DFT results

* clean (111) facet of Cu, RuO4 adsorbed on a full inhibitor layer of butanethiol (bound by BuSH → C4H9S* + ½ H2; 6.1 per nm²), 1.48 nm² cell: transition-state theory on optB88-vdW//r²SCAN+rVV10 (remark: not checked against measurements; the adsorbed precursor is ionized, so this holds only at about one per cell; with estimated vibrations) Arrhenius E_des for intact molecular desorption at 250 °C 0.82 eV, log10 of the molecular desorption rate constant in s⁻¹ at 150 °C 5.5, log10 of the molecular desorption rate constant in s⁻¹ at 250 °C 7.5, log10 of the molecular desorption rate constant in s⁻¹ at 350 °C 8.7
* a-Al2O3 slab with 7.2 surface OH per nm², tetrakis(dimethylamido)hafnium adsorbed on a full inhibitor layer of bis(dimethylamino)dimethylsilane (bound by SiMe2(NMe2)2 + H* → SiC4H12N* + C2H7N; 1.8 per nm²), less one molecule per cell,, 1.11 nm² cell: transition-state theory on HSE06-D3(BJ)//r²SCAN+rVV10 (remark: not checked against measurements; crowded by its periodic images; one patch of a glass that a learned potential made; the slab has a lower form; with estimated vibrations) Arrhenius E_des for intact molecular desorption at 250 °C 1.45 eV, log10 of the molecular desorption rate constant in s⁻¹ at 150 °C 5.0, log10 of the molecular desorption rate constant in s⁻¹ at 250 °C 8.3, log10 of the molecular desorption rate constant in s⁻¹ at 350 °C 10.5
* amorphous SiO2 with 4.1 OH per nm², (tert-butylimido)tris(dimethylamido)tantalum adsorbed, 1.45 nm² cell: transition-state theory on r²SCAN+rVV10 (remark: not checked against measurements; one patch of a glass that a learned potential made; the slab has a lower form) Arrhenius E_des for intact molecular desorption at 250 °C 1.33 eV, log10 of the desorption prefactor of the molecularly adsorbed species in s⁻¹ at 250 °C 20.2, log10 of the molecular desorption rate constant in s⁻¹ at 150 °C 4.3, log10 of the molecular desorption rate constant in s⁻¹ at 250 °C 7.4, log10 of the molecular desorption rate constant in s⁻¹ at 350 °C 9.4, log10 of the molecular desorption rate constant in s⁻¹ at 450 °C 10.9
* amorphous Si3N4 surface with 4.3 NH2 nm⁻² and 4.3 NH nm⁻², Mo(C6H6)2 adsorbed, 1.16 nm² cell: transition-state theory on optB88-vdW//r²SCAN+rVV10 (remark: not checked against measurements; a structure isn't fully relaxed; one patch of a glass that a learned potential made; the slab has a lower form) Arrhenius E_des for intact molecular desorption at 250 °C 0.81 eV, log10 of the molecular desorption rate constant in s⁻¹ at 150 °C 7.1, log10 of the molecular desorption rate constant in s⁻¹ at 250 °C 8.9, log10 of the molecular desorption rate constant in s⁻¹ at 350 °C 10.2, log10 of the molecular desorption rate constant in s⁻¹ at 450 °C 11.0